Re adatom on free-standing 1H-MoS2 monolayer with a Mo monovacancy; r2SCAN+rVV10 (remark: this method missed its lab check); lowest-energy-site energy with respect to bulk rhenium -5.52 eV; most favourable site energy, adatom on the perfect sheet taken as zero -11.79 eV